{"compound": "trigonal LiSn(CN2)N", "space_group": "P3m1", "method": "HSE", "net magnetic moment μ [μB/atom]": 0.0}
{"compound": "triclinic LiBiTi2O6 (lithium bismuth titanium oxide)", "space_group": "P1", "method": "r²SCAN", "cell volume per atom [A^3/atom]": 13}